formula & space group & method & remark & calculated E$_g$ [eV] & experimental value \\
\hline
CsAgTe & P6$_3$/mmc, no. 194 & HSE & - & 1.5 & - \\
MgB$_2$S$_4$ & Imma, no. 74 & HSE & - & 2.8 & - \\
Mg$_2$NbO$_2$F$_3$ & Imm2, no. 44 & HSE & - & 2.3 & - \\
Re$_6$RuOs & P$\bar{6}$m2, no. 187 & HSE & - & 0.0 & - \\
GeSb$_2$I$_2$ & R$\bar{3}$m, no. 166 & HSE06+D3 & - & 0.8 & - \\
Al2SnTe & I-42d & HSE06+D3 & - & 1.6 & - \\
BaSrZnMoO6 & F-43m & GGA-PBEsol & - & 2.1 & - \\
ordered W$_{0.5}$Mo$_{1.5}$N$_3$ & P6$_3$/mcm, no. 193 & r²SCAN & - & 0.0 & - \\
Rb2UWSb2O12 & P2 & HSE & - & 3.7 & - \\
TiBeSi & Pnma, no. 62 & r²SCAN & - & 0.0 & - \\
NaIn$_2$GaSe$_3$ & Pnnm, no. 58 & HSE06+D3 & - & 1.4 & - \\
KYMg$_2$S$_4$ & P$\bar{3}$m1, no. 164 & HSE & - & 3.6 & - \\
KTaWSi$_4$N$_8$ & Pmm2, no. 25 & HSE & - & 1.0 & - \\
Te$_4$S & C2, no. 5 & HSE & - & 1.1 & - \\
CaAl$_2$TiN$_4$ & R$\bar{3}$m, no. 166 & HSE & - & 1.3 & - \\
CaBeO2 & I-42d & an optimally tuned hybrid & - & 8.0 & - \\
SiPF7 & P1 & HSE & - & 7.5 & - \\
BaZrTe$_3$ & Pnma, no. 62 & HSE & - & 0.3 & - \\
YIn$_{11}$N$_{12}$ & Cm, no. 8 & DD-RSH-CAM with spin-orbit coupling & - & 1.1 & - \\
Li$_2$Ti$_3$Pd$_2$AuIn$_2$Al & I$\bar{4}$m2, no. 119 & r²SCAN & - & 0.6 & - \\
chalcopyrite ZnSnP$_2$ & I$\bar{4}$2d, no. 122 & G0W0 with spin-orbit coupling & - & 1.6 & band gap = 1.45 eV (chalcopyrite, 300 K, direct, undoped) \\
PbTbF$_5$ & P3m1, no. 156 & r²SCAN & 4f levels left out & 4.3 & - \\
TiSi$_2$N$_4$ & P$\bar{3}$m1, no. 164 & HSE & - & 1.6 & - \\
Sr$_2$AgInAs$_2$H$_2$ & P$\bar{4}$m2, no. 115 & HSE & - & 0.9 & - \\
Li$_2$WSiN$_4$ & I$\bar{4}$, no. 82 & HSE & - & 3.8 & - \\
Sc$_2$Ge$_2$O$_7$ & P4$_3$2$_1$2, no. 96 & r2SCAN+rVV10 & - & 4.8 & - \\
Si2BO4N & P63/m & HSE & - & 6.6 & - \\
KLaSn$_2$Te$_2$O$_{12}$ & P312, no. 149 & HSE & - & 4.7 & - \\
Cs$_3$TaO$_2$(O$_2$)$_2$ & Fmm2, no. 42 & HSE & - & 5.0 & - \\
Sc$_{27}$Os$_9$C$_{34}$ & Cm, no. 8 & r2SCAN+rVV10 & - & 0.0 & - \\
IrGa$_3$ & P4$_2$/mnm, no. 136 & r²SCAN & - & 0.2 & - \\
ScSbTe$_3$ & Pnma, no. 62 & HSE & - & 1.1 & - \\